Simulation summary

r2SCAN gives Sc4FeIn (space group C2/c) (remark: elastically unstable) an elastic stiffness C46 of 18.0 GPa.
r2SCAN gives VCo2Pt6 (space group No. 69) an elastic stiffness C44 of 102 GPa, an elastic stiffness C55 of 173 GPa and an elastic stiffness C66 of 105 GPa.
r2SCAN predicts that NaSc3(H2PO3)6(HPO3)2 (space group P-1) has an elastic stiffness C45 of -3.5 GPa, an elastic stiffness C46 of 1.3 GPa and an elastic stiffness C56 of 1.2 GPa.
r2SCAN gives TbNiSn (space group Pnma) an elastic stiffness C44 of 51.5 GPa, an elastic stiffness C55 of 51.6 GPa and an elastic stiffness C66 of 52.6 GPa.
r2SCAN predicts that Pd6AgSn (space group P4/mmm) has an elastic stiffness C11 of 188 GPa, an elastic stiffness C12 of 140 GPa, an elastic stiffness C13 of 154 GPa, an elastic stiffness C33 of 186 GPa, an elastic stiffness C44 of 72.6 GPa and an elastic stiffness C66 of 46.4 GPa.
r2SCAN predicts that NbV4W5 (space group No. 123) has an elastic stiffness C11 of 381 GPa, an elastic stiffness C12 of 186 GPa, an elastic stiffness C13 of 192 GPa, an elastic stiffness C33 of 386 GPa, an elastic stiffness C44 of 44.9 GPa and an elastic stiffness C66 of 48.0 GPa.
r2SCAN+U+rVV10 gives Bi3Mn4O12(NO3) (space group No. 149) an elastic stiffness C11 of 227 GPa, an elastic stiffness C12 of 85.5 GPa, an elastic stiffness C13 of 53.9 GPa, an elastic stiffness C33 of 118 GPa, an elastic stiffness C44 of 21.3 GPa and an elastic stiffness C15 of 8.4 GPa.
r2SCAN+rVV10 gives Ca8SnN2 (space group No. 71) an elastic stiffness C11 of 83.1 GPa, an elastic stiffness C12 of 15.8 GPa, an elastic stiffness C13 of 23.1 GPa, an elastic stiffness C22 of 94.8 GPa, an elastic stiffness C23 of 7.9 GPa and an elastic stiffness C33 of 47.2 GPa.